r2SCAN with spin-orbit coupling run on RbZn2AsTe (I4mm) finished: valley splitting of the valence edge in r2SCAN = 0.000 meV
r2SCAN with spin-orbit coupling run on cubic KNa2Sb (Fm-3m) finished: valley splitting of the valence edge in r2SCAN = 0.000 meV
r2SCAN with spin-orbit coupling run on monoclinic LaBi2Te2I5 (Pm) finished: valley splitting of the valence edge in r2SCAN = 0.000 meV
r2SCAN with spin-orbit coupling run on Rb2SBr6 (Fm-3m) finished: valley splitting of the valence edge in r2SCAN = 0.000 meV
r2SCAN with spin-orbit coupling run on rhombohedral Rb2PbSnH2 (R3m) finished: valley splitting of the valence edge in r2SCAN = 0.000 meV
r2SCAN with spin-orbit coupling run on cubic Cs2PtI6 (Fm-3m) finished: valley splitting of the valence edge in r2SCAN = 0.000 meV
r2SCAN with spin-orbit coupling run on trigonal Te3S (P3121) finished: valley splitting of the valence edge in r2SCAN = 190 meV
r2SCAN with spin-orbit coupling run on trigonal K3Pb3Sn2SiH3 (P31m) finished: valley splitting of the valence edge in r2SCAN = 0.000 meV
r2SCAN with spin-orbit coupling run on monoclinic Lu(NH3)I3 (Pm) finished: valley splitting of the valence edge in r2SCAN = 0.000 meV
r2SCAN with spin-orbit coupling run on β-Cu2HgI4 finished: valley splitting of the valence edge in r2SCAN = 0.000 meV
r2SCAN with spin-orbit coupling run on rhombohedral Li3SnSb3Te7 (R3) finished: valley splitting of the valence edge in r2SCAN = 33 meV
r2SCAN with spin-orbit coupling run on orthorhombic TlBi3O4I2 (Amm2) finished: valley splitting of the valence edge in r2SCAN = 14 meV
r2SCAN with spin-orbit coupling run on rhombohedral Bi2SnSe4 (R3m) finished: valley splitting of the valence edge in r2SCAN = 25 meV
r2SCAN with spin-orbit coupling run on cubic CsSnCl3 finished: valley splitting of the valence edge in r2SCAN = 0.000 meV
r2SCAN with spin-orbit coupling run on Ba4SbTe2F7 (R3m) finished: valley splitting of the valence edge in r2SCAN = 122 meV
r2SCAN with spin-orbit coupling run on rhombohedral (H3O)PbI3 (R3) finished: valley splitting of the valence edge in r2SCAN = 0.000 meV